Calculated properties

evGW@r²SCAN gives GaAlPAs (Pmm2) (-3% biaxial strain in the (001) plane) a calculated min. direct gap of 2.379 eV.
PET-OMat-S (machine-learned potential) predicts that SrLaPt2P2 (P-3m1) (+1% biaxial strain in the (0001) plane) has a V/N of 22.1 A^3/atom.
LDA predicts that a two-dimensional crystal of CdBr2 (ΔL/L_0 = +2% along the in-plane direction orthogonal to a shortest lattice vector, other dimensions clamped) has an E_strain of 1.717 meV atom⁻¹ and a σ_2D (uniaxial, tensile positive) of 0.601 N/m.
LDA gives hexagonal TiMoCo6 (#187) (-3% biaxial (0001) strain at constant perpendicular cell length) a mean density of states in a window of roughly ±0.2 eV centred on E_F of 0.876 states/eV per atom.